[GGA-PBEsol] rhombohedral AlBN2(11-20) slab (space group R3m), slab thickness = 8.6 Å (remark: doubtful: it includes the strain energy of another functional's geometry): surface formation energy = 1.3 J/m2